First-principles data

Ga4AlAs4Sb (space group P1), neutral Sb-on-Ga antisite (site 1 of 4), 30-atom cell; PBEsol; average outward displacement of the defect's nearest neighbors 0.263 angstrom; maximum atomic displacement in the host lattice 0.392 angstrom
AlBN2, (11-20) film, about 7 Å thick, with Sb for the outermost N; HSE06@PBE; calculated smallest direct gap 2.291 eV
SnGe2Si9 (space group P31m); PBEsol; calculated electronic band gap 0.19 eV
trigonal Al3 Cu1 Ni1 (space group P-3m1), (11-20) surface plane, 8.1 Å film; r²SCAN; calculated electronic band gap 0.00 eV
beta-Sn3N4 (space group P63/m), neutral Cu interstitial, 28-atom cell, N-rich; MACE-MPA-0 (machine-learned potential); energy of formation 1.20 eV
hexagonal zinc sulphide, neutral Li_i defect, 36-atom cell; PBEsol; maximum atomic displacement in the host lattice 0.144 angstrom
α-zirconium (space group P6_3/mmc), (11-20) surface plane, 11.1 Å film; r²SCAN (remark: doubtful: it includes the strain energy of another functional's geometry); specific surface energy 1.74 J/m^2; vs experiment: Zr (α (hcp), P63/mmc): mean surface energy 1.9 J/m²
rocksalt hafnium mononitride, (001) surface plane, 9.0 Å film; PBEsol; mean distance to the closest neighbouring atom 2.188 angstrom; film thickness t from the outermost nuclear positions 6.865 angstrom; minimum nearest-neighbour distance 2.122 angstrom
monoclinic Mo1 S6 Ta1 W1 (space group Cm), free-standing 2D crystal, 1 layer; rVV10; formation enthalpy -0.91 eV atom⁻¹
cubic Hg4 S1 Se3 (space group P-43m); AM05; calculated electronic band gap 0.00 eV
hexagonal S1 Te1 W1 (space group P6_3mc), free-standing 2D crystal, 2 layers; PBE+D3(BJ); mean distance to the closest neighbouring atom 2.523 angstrom; thickness between the outermost atoms 9.878 angstrom; mean interlayer distance 6.469 angstrom
monoclinic Ge6 Pb2 Si3 Sn1 (space group Cm); PET-OMAD-S (machine-learned potential); shear modulus (VRH average) 26.74 GPa; Young's modulus E in the Hill approximation 69.19 GPa; maximum zone-centre phonon frequency ω_max of the modelled cell 369.2 1/cm; E_mix (ref. SnSiGe2 and PbSiGe2, both Cm) 5.569 meV atom⁻¹
rhombohedral IGZO (space group R3m), neutral V_O defect (next to 1 Ga and 3 Zn), 28-atom cell, from the pure elements; MACE-MPA-0 (machine-learned potential); energy of formation 4.61 eV
tetragonal SiS2 (space group I-42d), (110) surface, 9.5 Å film; PBE0@PBE; electron affinity 3.61 eV
Cd2Al5 (space group I4/mmm), (100) surface, 4.4 Å film; PET-OMat-S (machine-learned potential); specific surface energy 0.72 J/m^2
orthorhombic Mn3 Sn2 Ta2 V1 (space group Amm2); PBEsol; mean separation ⟨d⟩ between tantalum and its 12 closest neighbors 2.790 angstrom
orthorhombic Cl5 K3 Na2 (space group Immm); PBEsol; average volume per atom 27.1 A^3/atom
TiSSe (space group P63mc); LDA (remark: doubtful: it includes the strain energy of another functional's geometry); formation enthalpy -1.17 eV atom⁻¹
L21 MnCo2Sb, (110) surface plane, 6.3 Å film; MACE-MPA-0 (machine-learned potential); specific surface energy 1.10 J/m^2
cobalt monoboride, (010)-oriented film, about 11 Å thick, with Al for the outermost B; PBEsol; mean distance to the closest neighbouring atom 2.055 angstrom; thickness between the outermost atoms 11.14 angstrom; substituent–host nearest-neighbor distance in the film 2.309 angstrom
wurtzite aluminium phosphide (space group P6_3mc), (11-20) surface plane, 11.7 Å film; r²SCAN (remark: doubtful: it includes the strain energy of another functional's geometry); specific surface energy 0.94 J/m^2
HfZr3O8 (space group Amm2), neutral Hf-on-Zr antisite (site 2 of 2), 24-atom cell; HSE06@PBE; calculated largest gap near E_F 6.197 eV; calculated ε(lowest unoccupied) − ε(highest occupied) 6.197 eV
Mg2Zn3O5 (space group Imm2), Ni substituting for Zn (site 2 of 2), 1 in 9; HSE06; calculated ε(lowest unoccupied) − ε(highest occupied) 2.674 eV; total magnetic moment per cell 2 μ_B; largest atomic spin magnetic moment 1.732 μ_B
monoclinic Mo1 Te4 W1 (space group Cm), free-standing 2D crystal, 1 layer; revTPSS; calculated smallest direct gap 1.025 eV